rev-vdW-DF2 gives a (010) slab of YIrGe (space group Pnma) (4.3 Å thick film) a theoretical bandgap of 0.00 eV.

PBEsol+DMFT gives a (110) slab of L21 VCo2Ga (8.0 Å thick film) a theoretical bandgap of 0.00 eV.

HSE12s predicts that a (110) slab of Co2GaGe (space group Fm-3m) (8.1 Å thick film) has a theoretical bandgap of 0.00 eV.

HSE06+D3 gives Al3InSe4 (space group Cm) a theoretical bandgap of 1.97 eV.